Simulation summary

With DFT-PBE, we obtain for W6MoN7 (P-6m2) (under biaxial strain of +1% in the (11-20) plane) a N(E) within ~0.4 eV of EF of 0.523 states/eV per atom.